When a neutral native sulfur interstitial in BaMgSiS<sub>4</sub> (space group P2<sub>1</sub>/m) (28-site supercell, all Δμ = 0 relative to the elemental phases) is calculated with rVV10 (remark: doubtful: it includes the strain energy of another functional's geometry), the formation energy is 0.32 eV. When a neutral vacancy on the oxygen sublattice (next to 2 Ti and 1 V) in Ti<sub>2</sub>VO<sub>5</sub> (space group C2/c) (simulation box of 32 atoms) is calculated with hybrid DFT (HSE06), the calculated widest gap near the Fermi level is 0.643 eV, the calculated gap between filled and empty levels is 0.643 eV, the net spin moment of the cell is 12 μB and the largest spin moment on one atom is 2.438 μB. When a potassium-on-sodium substitution (4-fold site) in Na<sub>10</sub>SrSn<sub>12</sub> (space group I-43m) (site fraction 1/20) is calculated with DFT (r2SCAN), the lattice constant a is 11.31 Å, the mean distance from the doped site to its 4 nearest neighbours is 3.415 Å and the change in volume per atom is 1.300 %. When MgMn<sub>2</sub>Cl<sub>6</sub> (space group C2/m) is calculated with r2SCAN+rVV10 (remark: not the ground state), the electron effective mass is 1.57 m_e. We ran r2SCAN+SOC on Zr<sub>2</sub>TiN (space group Immm) and found that its formation energy is -1.05 eV/atom. We ran r2SCAN+SOC on Bi substituting for Mo (3-fold site) in HfMoCN (space group P31m) (1 in 9) and found that its density of states within about 0.4 eV of the Fermi level is 0.301 states/eV per atom. We ran hybrid DFT (HSE06) on a neutral gallium-on-scandium antisite defect in Sc<sub>2</sub>In<sub>3</sub>GaN<sub>6</sub> (space group C2/m) (simulation box of 36 atoms) (remark: doubtful: the cells may differ in a second way, such as a distortion that only some of them made, so their differences needn't come from the stated change) and found that its calculated widest gap near the Fermi level is 1.585 eV and its calculated gap between filled and empty levels is 1.585 eV. Experiment gives Fe3Ga (Fm-3m) an ordered moment of 2.18 μB (for Fe, 298 K, site D). When D03 Fe<sub>3</sub>Ga is calculated with AM05, the density of states within about 0.4 eV of the Fermi level is 0.984 states/eV per atom, the spin polarisation near the Fermi level is -28.40 % and the largest spin moment on one atom is 2.378 μB. We ran SevenNet-l3i5 (machine-learned potential) on a selenium-on-boron substitution in AlB2-type yttrium diboride (site fraction 1/36) and found that its substitution energy is -0.02 eV. When Hf substituting for V in LaVO4 (space group P21/c) (1 in 4) is calculated with DD-r2SCANH, the calculated gap between filled and empty levels is 3.506 eV, the net spin moment of the cell is 1 μB and the largest spin moment on one atom is 0.811 μB. We ran DFT (PBEsol) on a neutral vacancy on the arsenic sublattice (site 1 of 3) in ordered In<sub>0.6</sub>Al<sub>0.4</sub>As (space group C2/m) (30-site supercell, all Δμ = 0 relative to the elemental phases) and found that its formation energy is 0.28 eV. We ran DFT (r2SCAN) on a neutral vacancy on the phosphorus sublattice (site 1 of 2) in Ga<sub>3</sub>NPAs (space group P3m1) (simulation box of 48 atoms) and found that its mean outward shift of the defect site's first shell of neighbours is -0.170 Å and its largest shift of a host atom is 0.225 Å. When the (110) facet of WPt<sub>3</sub>Cu<sub>2</sub> (space group P4/mmm) (3.9 Å slab) is calculated with DFT (LDA), the density of states within about 0.2 eV of the Fermi level is 0.817 states/eV per atom. When a neutral Ge interstitial in SrMgZn2Ge2 (space group P-3m1) (24-atom cell, from the pure elements) is calculated with SOGGA (remark: doubtful), the formation energy is 1.94 eV. We ran DFT (PBEsol) on the (010) facet of MnFeS<sub>3</sub> (space group P2<sub>1</sub>/m) (9.7 Å slab) (remark: doubtful) and found that its mean distance to the nearest neighbour is 2.167 Å, its distance between the film's outermost nuclei is 8.614 Å and its shortest distance between two atoms is 2.093 Å. We ran DFT (r2SCAN) on an ultrathin sheet of titanium diselenide (TiSe<sub>2</sub>) (space group R-3m) (1-layer) (remark: doubtful: it includes the strain energy of another functional's geometry) and found that its formation energy is -1.29 eV/atom.